hexagonal lanthanum sesquioxide in P-3m1; r2SCAN+rVV10; energy of formation -3.75 eV/atom; vs measured: formation enthalpy -1794.2 kJ/mol, or -3.7191 eV/atom (hexagonal)